- potassium magnesium tin telluride (K₂MgSnTe₄) in No. 121: SOGGA (remark: doubtful) low-frequency dielectric constant 11.6
- Al6C3N2 in R-3m: HSE06 hybrid DFT (remark: doubtful) calculated widest gap in the density of states around EF 0.440 eV
- platinum boride (Pt₂B) in No. 194, indium replacing platinum, 1 of 16 replaced: optPBE-vdW density of states within about 0.4 eV of the Fermi energy 0.409 states/eV per atom
- cesium rubidium silver phosphide (CsRbAgP) in No. 40: WC+SOC electron band mass 0.42 m_0
- CaMg₆Zn₆ intermetallic in No. 191, neutral calcium antisite on the zinc site, 39 atoms per supercell, pure elements as reference: DFT (PBEsol) formation enthalpy 1.27 eV
- ScCoPdZn intermetallic in No. 216, neutral scandium monovacancy, supercell of 32 atoms: r2SCAN meta-GGA density of states within about 0.4 eV of the Fermi energy 0.501 states/eV per atom
- CsCuCdS2 in Cmme: DFT (PBEsol) enthalpy of formation -0.73 eV atom⁻¹
- TiAu₂Zn₂ intermetallic in No. 63, (001) surface plane, slab thickness = 4.3 Å: rev-vdW-DF2 (remark: doubtful: it includes the strain energy of another functional's geometry) γ_surf 1.20 J m⁻²
- Mg₅Se₄Te (100) surface in No. 119, slab thickness = 4.3 Å: HSE06 hybrid DFT mean nearest-neighbour (NN) spacing 2.513 Å, slab thickness d between the centres of the outermost atoms 3.521 Å, shortest interatomic distance d_min 2.490 Å
- Sc4InGeC2 in P-6m2, (11-20) surface, 6.6 Å film: HSE06 hybrid DFT E_vac − EF 2.67 eV
- Zr₂CuAl₅ intermetallic in No. 55, tantalum replacing zirconium, 1 of 8 replaced: r2SCAN meta-GGA substitutional energy 1.05 eV
- palladium nickel germanide (PdNiGe) in No. 129, magnesium replacing palladium, 1 of 8 replaced: DFT-LDA density of states within about 0.4 eV of the Fermi energy 0.386 states/eV per atom